Computed values

Formula  System  Theory  Remark  Result
graded SiO2/Si(001) interface containing interstitial sodium  1.69×10¹⁴ atoms/cm²  HSE06 hybrid DFT  energies inside the insulator are largely the cost of charging the slab; a lone dopant may differ; an idealized interface; this method failed its lab check  interstitial energy in the silicon interior with respect to the main interface site 2.60 eV; ΔE (main interface site → interfacial interstitial site) 0.00 eV
interstitial H at the Ge/Si(110) interface  1.59×10¹⁴ atoms/cm²  HSE06 hybrid DFT  -  interstitial energy in the silicon interior with respect to the main interface site -0.04 eV; ΔE (main interface site → interfacial interstitial site) 0.00 eV; interstitial energy in the germanium interior with respect to the main interface site -0.06 eV
Al_Si at the graded SiO2/Si(110) interface  1.59×10¹⁴ atoms/cm²  HSE06 hybrid DFT  a nearly equal site gives another shift; energies inside the insulator are largely the cost of charging the slab; an idealized interface; this method failed its lab check  energy of the substitutional solute deep inside the Si region, relative to the primary interface site 0.83 eV; energy with respect to the main interfacial site when replacing Si in the first atomic layer of silicon 0.00 eV
La_Si at the graded SiO2/Si(001) interface  1.69×10¹⁴ atoms/cm²  HSE06 hybrid DFT  a nearly equal site gives another shift; energies inside the insulator are largely the cost of charging the slab; a lone dopant may differ; an idealized interface; this method failed its lab check  energy of the substitutional solute deep inside the Si region, relative to the primary interface site 1.64 eV; energy with respect to the main interfacial site when replacing Si in the first atomic layer of silicon 0.02 eV; relative defect energy of X_Si in the interface, referred to the main interface site 0.00 eV
Si→N substitution at the TiSi(101)/Si(001) junction interface  1.69×10¹⁴ atoms/cm²  HSE06 hybrid DFT  another sort of site lies lower; a lone dopant may differ; an idealized interface; the same calculation in r2SCAN failed its lab check  energy of the substitutional solute deep inside the Si region, relative to the primary interface site 1.50 eV; ΔE (substituting for Si in Si atomic layer 3, relative to the main interface site) 0.61 eV; impurity energy on the Si sublattice in the first atomic plane of TiSi, referenced to the principal interfacial site 0.18 eV; dopant energy on the Si lattice site in the second TiSi atomic layer from the interface, relative to the primary interface site 0.00 eV; ΔE (main interface site → interfacial interstitial site) -0.16 eV; ΔE (substituting for Si in bulk TiSi, relative to the main interface site) 0.45 eV
Sn occupying the Si site at the junction of C49 TiSi2(010) with Si(001)  1.69×10¹⁴ atoms/cm²  r2SCAN meta-GGA  the contact is strongly strained; an idealized interface; this method failed its lab check  relative energy of a dopant substituting for Si in bulk C49-TiSi2 (main interface site = 0) 1.55 eV
Cu interstitial at the NiSi/Si interface with NiSi(101) ∥ Si(111)  1.95×10¹⁴ atoms/cm²  r2SCAN meta-GGA  another sort of site lies lower; a lone dopant may differ; an idealized interface; this method failed its lab check  interstitial energy in the silicon interior with respect to the main interface site 1.80 eV; ΔE (main interface site → interfacial interstitial site) 0.00 eV; interstitial energy in the NiSi interior with respect to the main interface site 1.83 eV; ΔE (substituting for Ni in bulk NiSi, relative to the main interface site) 0.49 eV
P in place of Si at the interface of TiN(111) on 4H-SiC(0001)  3.05×10¹⁴ per cm²  HSE06 hybrid DFT  a lone dopant may differ; an idealized interface; the same calculation in r2SCAN failed its lab check on Si and Ge  energy cost of moving the impurity from the main interface site to an Si site deep inside the 4H polytype of SiC 1.13 eV; E_rel (X_Si, layer 3 of 4H-SiC) vs. main interface site 0.53 eV; relative energy of the substitutional impurity on the Si site in the 1st atomic layer of 4H-SiC (main interface site = 0) 0.00 eV
S dopant on the interfacial P site of the TiN(001)/InP(001) contact  1.43×10¹⁴ atoms/cm²  HSE06 hybrid DFT  an idealized interface; the same calculation in r2SCAN failed its lab check on Si and Ge  ΔE (substituting for P in bulk InP, relative to the main interface site) 1.44 eV; energy to move the dopant from the main interface site to the P site in the third atomic layer of InP 0.82 eV; impurity energy on the P sublattice in the first atomic plane of InP, referenced to the principal interfacial site 0.00 eV
Si→Bi substitution at the NiSi(010)/Si(001) junction interface  1.69×10¹⁴ atoms/cm²  HSE06 hybrid DFT  an idealized interface; the same calculation in r2SCAN failed its lab check  energy of the substitutional solute deep inside the Si region, relative to the primary interface site 0.94 eV; ΔE (substituting for Si in Si atomic layer 3, relative to the main interface site) 0.36 eV; energy with respect to the main interfacial site when replacing Si in the first atomic layer of silicon 0.00 eV; ΔE (substituting for Si in bulk NiSi, relative to the main interface site) 1.59 eV
Ti5Si3(0001)/Si0.5Ge0.5(111) interface with N substituted for Ge or Si  1.88×10¹⁴ atoms/cm²  r2SCAN meta-GGA  another sort of site lies lower; the contact is strongly strained; a lone dopant may differ; an idealized interface; this method failed its lab check  ΔE (substituting for Ge in bulk Si0.5Ge0.5, relative to the main interface site) 4.28 eV; ΔE (substituting for Si in bulk Si0.5Ge0.5, relative to the main interface site) 4.25 eV; interstitial energy in the Si0.5Ge0.5 interior with respect to the main interface site 3.53 eV; E(Si site, 6th atomic layer of Si0.5Ge0.5) − E(main interface site) 4.13 eV; energy to move the dopant from the main interface site to the Si site in the third atomic layer of Si0.5Ge0.5 3.19 eV; impurity energy on the Ge sublattice in the first atomic plane of Si0.5Ge0.5, referenced to the principal interfacial site 1.93 eV
substitutional Pt on the Ni site at the NiSi0.5Ge0.5(010)/Si0.5Ge0.5(001) interface  1.62×10¹⁴ atoms/cm²  HSE06 hybrid DFT  an idealized interface; the same calculation in r2SCAN failed its lab check  dopant energy on the Ni lattice site in the second NiSi0.5Ge0.5 atomic layer from the interface, relative to the primary interface site 0.00 eV; ΔE (substituting for Ni in bulk NiSi0.5Ge0.5, relative to the main interface site) 0.38 eV
graded SiO2/Si(001) interface containing interstitial iron  1.69×10¹⁴ atoms/cm²  HSE06 hybrid DFT  energies inside the insulator are largely the cost of charging the slab; an idealized interface; this method failed its lab check  interstitial energy in the silicon interior with respect to the main interface site -0.23 eV; ΔE (main interface site → interfacial interstitial site) 0.00 eV
H interstitial at the NiSi/Si interface with NiSi(010) ∥ Si(001)  1.69×10¹⁴ atoms/cm²  r2SCAN meta-GGA  another sort of site lies lower; an idealized interface; this method failed its lab check  interstitial energy in the silicon interior with respect to the main interface site 1.26 eV; ΔE (main interface site → interfacial interstitial site) 0.00 eV; impurity energy on the Si sublattice in the first atomic plane of NiSi, referenced to the principal interfacial site -0.38 eV; interstitial energy in the NiSi interior with respect to the main interface site 0.61 eV
F interstitial at the NiSi/Si interface with NiSi(101) ∥ Si(111)  1.95×10¹⁴ atoms/cm²  HSE06 hybrid DFT  another sort of site lies lower; a lone dopant may differ; an idealized interface; the same calculation in r2SCAN failed its lab check  interstitial energy in the silicon interior with respect to the main interface site 1.86 eV; ΔE (main interface site → interfacial interstitial site) 0.00 eV; impurity energy on the Si sublattice in the first atomic plane of NiSi, referenced to the principal interfacial site -0.28 eV; interstitial energy in the NiSi interior with respect to the main interface site 3.53 eV
Si(001)/PtSi(001) heterointerface with Ga atoms occupying Si sites  0.84×10¹⁴ atoms/cm²  HSE06 hybrid DFT  an idealized interface; the same calculation in r2SCAN failed its lab check  energy of the substitutional solute deep inside the Si region, relative to the primary interface site 1.47 eV; ΔE (substituting for Si in Si atomic layer 3, relative to the main interface site) 1.01 eV; dopant energy on the Si lattice site in the second PtSi atomic layer from the interface, relative to the primary interface site 0.00 eV; ΔE vs. main interface site (Si site, PtSi atomic layer 4) -0.02 eV; ΔE (substituting for Si in bulk PtSi, relative to the main interface site) -0.06 eV